CaLaPd2Pb2 (P-3m1)
functional: GGA-PBEsol
volume: 23 Å³ per atom

Ru₂Nb₂C₃ (C2/m, no. 12)
functional: GGA-PBEsol
volume: 12 Å³ per atom

Eu₄Sb₂O (I4/mmm, no. 139)
functional: GGA-PBEsol
volume: 27 Å³ per atom

Nb₃CoNi₂Si₃ (P3m1, no. 156), +0.5% isotropic strain within the (0001) plane
functional: r²SCAN
volume: 15 Å³ per atom